First-principles data

YSc3Hf4Ag4 (Cm)
functional: PET-MAD-S 1.6 (machine-learned potential)
cell volume per atom: 21.3 Å³ per atom

Al₂BaTe₂Se₂ (Pnc2, #30)
functional: DFT-PBEsol
cell volume per atom: 31.0 Å³ per atom

AuB (P4/nmm)
functional: HSEsol
cell volume per atom: 12.0 Å³ per atom

HfAs₂O₆F₂ (P3̄m1, #164)
functional: SevenNet-l3i5+D3(BJ) (machine-learned potential)
cell volume per atom: 15.3 Å³ per atom